Computed values

- ordered InSe$_{0.75}$S$_{0.25}$, nanosheet: r2SCAN (remark: doubtful) ionisation energy 6.27 eV
- Ge$_{3}$C(11$\bar{2}$0) surface in P6$_{3}$mc, thickness t = 3.7 Å: PBEsol ionisation energy 4.13 eV
- GaInAsBi(11$\bar{2}$0) surface in R3m, thickness t = 4.5 Å: PBEsol ionisation energy 4.64 eV
- SnZnTe2 in R3m, sheet, 1 layer: LDA (remark: doubtful) ionisation energy 5.96 eV
- LaYS$_{3}$ (lanthanum yttrium sulfide) in P3m1, (11$\bar{2}$0)-oriented surface, thickness t = 6.7 Å: PBEsol ionisation energy 4.37 eV
- SnSiO4 in I-4, (100) surface, 7.9 Å film: PBE ionisation energy 8.35 eV
- Pt$_{3}$SeS$_{5}$ in R3, nanosheet, 1-layer: optB88-vdW (remark: doubtful) ionisation energy 6.51 eV
- ordered In$_{0.6}$Ga$_{0.4}$P$_{0.6}$As$_{0.4}$(010) surface in Imm2, thickness t = 8.1 Å: r2SCAN ionisation energy 5.20 eV